First-principles data

[DFT-r2SCAN] tetragonal Pd8TeS [P-4, #81], (001) plane strained biaxially by -2.4%, remaining dimensions unchanged: mean NN distance = 2.396 Å, min. S–1NN distance = 2.360 Å, distance from S to its farthest first-shell neighbor = 2.408 Å
[DFT-r2SCAN] CaBi2O6 [P-31m], on the lattice of SrBi2O6: mean NN distance = 2.179 Å, Ca-site bond length averaged over the 6 nearest neighbours = 2.526 Å
[DFT-r2SCAN] monoclinic GaAl4BAs6 [Cm, #8], at the lattice parameters of GaAl4BP6: mean NN distance = 2.248 Å, mean radius of the first coordination shell around the arsenic site = 2.298 Å
[DFT-r2SCAN] rhombohedral Ga5P3AsSb [R3m, #160], at the lattice parameters of In5P3AsSb: mean NN distance = 2.574 Å, Ga-site bond length averaged over the 4 nearest neighbours = 2.634 Å
[DFT-HSE06] tetragonal MgTeO4 [I-4, #82], at the lattice parameters of MgSeO4: mean NN distance = 1.819 Å, Te-site bond length averaged over the 4 nearest neighbours = 1.798 Å
[DFT-r2SCAN] rhombohedral Ba3P2O8 [R-3m, #166], sheared by +6.75% between the [1-100] and [11-20] axes: mean NN distance = 1.805 Å, min. P–1NN distance = 1.536 Å, distance from P to its farthest first-shell neighbor = 1.555 Å
[DFT-PBEsol] triclinic In2AlGaSe4 [P1, #1], (001) plane strained biaxially by +1.6%, remaining dimensions unchanged: mean NN distance = 2.574 Å, min. Ga–1NN distance = 2.428 Å, distance from Ga to its farthest first-shell neighbor = 2.458 Å
[r2SCAN+rVV10] ZnPb3O4 [Pmm2], on the lattice of ZnSn3O4: mean NN distance = 2.107 Å, Pb-site bond length averaged over the 4 nearest neighbours = 2.277 Å